We ran r2SCAN meta-GGA on the Cl-Mo pair (Cl_Se–Mo_W) in 2H-tungsten(IV) selenide in No. 194 (2H polytype, lattice fixed to experiment, defect charge +1, point group Cs) and found that its ⟨d(Cl–W)⟩ over 2 W neighbors of the defect Cl is 2.463 Å and its net μ_spin is 0 μ_B.